Calculated properties

Within r2SCAN, a (001) slab of orthorhombic NaBF4 (film thickness 3.4 Å) is found to have an electron affinity (EA) of 1.03 eV.
Within PBE, a (0001) slab of C40 TaSi2 (space group P6422) (film thickness 6.6 Å) is found to have a density of states within about 0.2 eV of the Fermi energy of 0.829 states/eV per atom.
A 2D sheet of Ga4SeS3 (space group Cm) (1L) was studied in PBE+D3(BJ), where its ΔE_f equals -0.63 eV atom⁻¹.
Within PET-OMAD-S (machine-learned potential), a (110) slab of fluorite CdF2 (film thickness 3.9 Å) is found to have a surface energy of 0.50 J m⁻².
Within PBE, a neutral indium antisite on the yttrium site (site 1 of 2) in Y2Sc3InN6 (space group Cm) (simulation box of 24 atoms) is found to have a theoretical width of the largest electronic gap close to E_F of 1.001 eV and a theoretical energy gap between occupied and unoccupied states of 1.001 eV.
A (010) slab of Pb5SSe2Te2 (space group R3m) (film thickness 4.4 Å) was studied in PBE, where its theoretical band gap E_g equals 1.40 eV.
A neutral gallium antisite on the nitrogen site in GaAlNAs (space group P3m1) (simulation box of 36 atoms) was studied in PBEsol, where its density of states within about 0.4 eV of the Fermi energy equals 0.204 states/eV per atom.
As substituting for Se in Se (space group P3121) (1 in 27) was studied in SevenNet-0+D3(BJ) (machine-learned potential), where its substitutional energy equals 0.23 eV.